{"compound": "SrBeF4", "space_group": "P2_1/c, No. 14", "system": "Ga_{Be}, site fraction 1/8", "method": "LC-ωPBE", "calculated ε(lowest unoccupied) − ε(highest occupied) [eV]": 8.143, "total spin magnetic moment of the cell [μB]": 1, "largest on-site spin moment [μB]": 0.173}
{"compound": "FeGa3", "space_group": "P42/mnm", "system": "Au substituting for Ga (2-fold site), 4.17% Au", "method": "r2SCAN+rVV10", "remark": "doubtful", "calculated ε(lowest unoccupied) − ε(highest occupied) [eV]": 0.000}
{"compound": "Ca3UO6", "space_group": "R-3", "system": "neutral H interstitial, 40-atom cell", "method": "CAM-B3LYP", "calculated ε(lowest unoccupied) − ε(highest occupied) [eV]": 5.303, "total spin magnetic moment of the cell [μB]": 1, "largest on-site spin moment [μB]": 1.059}
{"compound": "ordered InP0.75Sb0.25", "space_group": "Pmm2, No. 25", "system": "V_{P}⁰ (site 2 of 2), 32-site supercell", "method": "r²SCAN", "calculated ε(lowest unoccupied) − ε(highest occupied) [eV]": 0.000}